Simulation summary

compound  space group  case  method  remark  result
MgLaPd2Ge2 (10-10)  P-3m1  15.0-Å-thick slab  v2-sregTM  -  average DOS within approximately ±0.2 eV of the Fermi level 0.566 states/eV per atom
KN3  R-3m  -  DFT-HSE06  -  calculated Eg (direct) 5.657 eV
Ag2InAsSe4  Aem2  -  DFT-HSE06  -  ΔEf -0.3 eV atom⁻¹
BaZnIn4 (110)  Cmcm  13.5-Å-thick slab  HSE12s  -  average DOS within approximately ±0.2 eV of the Fermi level 0.350 states/eV per atom
Sc2PdAg (110)  P4/mmm  7.0-Å-thick slab  DFT-PBEsol  doubtful: the k-mesh, or the interpolation on it, may be too coarse  average DOS within approximately ±0.2 eV of the Fermi level 0.934 states/eV per atom
SiTe  R-3m  sheet, 3 layers  rVV10  -  cleavage energy Ecl 0.4 J/m2
BaZnP  C2/m  -  PET-MAD-S 1.6 (machine-learned potential)  -  ΔEf -0.9 eV atom⁻¹
V5RhPt4  P4/mmm  -  DFT-PBEsol  -  average volume per atom 14 Å3/atom
SrNi2Ge  P63/mmc  -  DFT (LDA)  -  average DOS within approximately ±0.4 eV of the Fermi level 0.627 states/eV per atom
Ti2Ta3Ge3  P63/mcm  neutral titanium on the tantalum site, vs. pure elements, 32 atoms/cell  DFT-r2SCAN  doubtful: the cells may differ in a second way, such as a distortion that only some of them made, so their differences needn't come from the stated change  energy of formation -0.9 eV
ScHfCu (110)  I4mm  4.4-Å-thick slab  r2SCAN+SOC  -  average DOS within approximately ±0.2 eV of the Fermi level 0.846 states/eV per atom
AuNi5Te8  I-4m2  neutral nickel vacancy (6-fold site), 28-atom supercell  DFT-HSE06  -  average DOS within approximately ±0.4 eV of the Fermi level 0.471 states/eV per atom
Zr2PdGa  P4/mmm  (110) surface, 10.7 Å film  r2SCAN+SOC  -  vacuum work function 3.8 eV
ordered Cd0.2Zn0.8S (100)  Imm2  5.8-Å-thick slab  DFT-r2SCAN  -  ionisation energy 6.2 eV
Ca6AgGa5 (010)  Cmmm  15.3-Å-thick slab  DFT (LDA)  doubtful: it includes the strain energy of another functional's geometry  surface energy γ 0.9 J/m2
Ti2CrAg  P4/mmm  -  SOGGA  -  C33 162.8 GPa; C44 39.88 GPa; Hill-averaged Poisson ratio 0.372
Y5Sn3  I4/mcm  (101) surface, 8.1 Å film  DFT (LDA)  -  vacuum work function 3.6 eV
ordered Ta2Mo0.5W0.5Co5  Fmmm  -  DFT-PBEsol  -  average DOS within approximately ±0.4 eV of the Fermi level 1.038 states/eV per atom; alloy formation enthalpy from the Pmmm parent compounds Ta2WCo5 and Ta2MoCo5 -0.308 meV per atom
Hf2Zr2WC5  R3m  titanium incorporated on the hafnium sublattice (site 2 of 2), dopant: Ti, 16.7%  DFT-r2SCAN  doubtful: the cells may differ in a second way, such as a distortion that only some of them made, so their differences needn't come from the stated change  average DOS within approximately ±0.4 eV of the Fermi level 0.192 states/eV per atom
RbBeI3  C2/m  -  DFT-PBEsol  -  ΔEf -1.1 eV atom⁻¹
TaRu2In  P4/mmm  tin incorporated on the indium sublattice, 1 out of 8  DFT-r2SCAN  -  a 3.189 Å; c lattice constant 6.327 Å; ⟨dNN⟩ (dopant site, 14-fold coordination) 2.964 Å; relative variation of the volume per atom 0.021 %
SrPdSb  P63/mmc  gold incorporated on the palladium sublattice, 1 out of 12  TM  -  average DOS within approximately ±0.4 eV of the Fermi level 0.563 states/eV per atom
Ru3Al2B2 (100)  Cmmm  6.0-Å-thick slab  DFT-PBEsol  -  average DOS within approximately ±0.2 eV of the Fermi level 0.502 states/eV per atom
Hg4SeTe2S  P1  -  DFT-PBEsol  -  average volume per atom 31 Å3/atom